Computed values

1. Si-centred dangling bond with mixed Si₂O back-bonding near SiO<sub>2</sub> on Si-strained Si<sub>0.75</sub>Ge<sub>0.25</sub>(001), 0.7 Å into the Si0.75Ge0.25 from interface 2, total charge 0, reaction: Si-H → H in one of that atom's back bonds: HSE06 + transition-state theory with a kT/h prefactor (remark: one path at one site in one model; this method missed its lab check) log10 of the zero-point-corrected forward rate per second (at 125 °C) -11.0, log10 of the zero-point-corrected forward rate per second (at 400 °C) -1.0
2. gaseous ZrCl3(Me-amd), name: trichloro(N,N'-dimethylacetamidinato)zirconium: binary-encounter-Bethe (BEB) theory on Hartree-Fock orbitals with an ωB97M-V threshold (remark: not checked against measurements; Hartree-Fock's electronic state may differ from DFT's) total electron-impact ionization cross section at 10 eV 0.201 Å², total electron-impact ionization cross section at 12 eV 0.549 Å², total electron-impact ionization cross section at 15 eV 3.03 Å², total electron-impact ionization cross section at 20 eV 8.72 Å², total electron-impact ionization cross section at 30 eV 17.1 Å², total electron-impact ionization cross section at 50 eV 24.2 Å²
3. indium gallium zinc oxide [R3m], Zr-on-In substitution, ordered cell, defect charge +1, defect density 1e20 cm⁻³, scattering by free carriers not included: HSE06 (partly with r2SCAN force constants) + T-matrix and Boltzmann transport (remark: the same calculation in r2SCAN missed its lab check on dopants that give free carriers; the defect's scattering is probably a little low; the change in the bonds probably reaches beyond the atoms calculated; the real, disordered material conducts heat much less well) mean phonon-defect scattering rate (0.5 THz) 0.0067 ns⁻¹, mean phonon-defect scattering rate (1 THz) 0.13 ns⁻¹, mean phonon-defect scattering rate (1.5 THz) 3.3 ns⁻¹, mean phonon-defect scattering rate (2 THz) 3.0 ns⁻¹, mean phonon-defect scattering rate (3 THz) 39 ns⁻¹, mean phonon-defect scattering rate (4 THz) 27 ns⁻¹
4. a-HfO<sub>2</sub> with an OH site density of 6.7 sites/nm², reaction Hf(NEtMe)4 → HfC12H32N4(H)* (in which the surface's O-H bond parts, with what it took from the surface in brackets; Hf(NEtMe)4 = tetrakis(ethylmethylamido)hafnium) at a full inhibitor layer of (dimethylamino)trimethylsilane (bound by SiMe3(NMe2) + H* → SiC3H9* + C2H7N; 2.5 per nm²), supercell area 1.19 nm², p<sub>gas</sub> = 10 Pa: transition-state theory on r2SCAN+rVV10 (remark: not checked against measurements; a product has no bond to the surface, and might desorb; an unconfirmed saddle; one patch of a glass that a learned potential made; the product can fall back, so it assumes a further step that takes 1 s; with estimated vibrations) log10 of the net rate per site in s⁻¹, ignoring competing reactions (150 °C) -13.6, log10 of the net rate per site in s⁻¹, ignoring competing reactions (250 °C) -14.9, log10 of the net rate per site in s⁻¹, ignoring competing reactions (350 °C) -15.8